CaMg$_3$La$_2$Pt$_4$ [C222, orthorhombic] was studied in hybrid DFT (HSE06), where its density of states within about 0.2 eV of the Fermi level equals 0.427 states/eV per atom.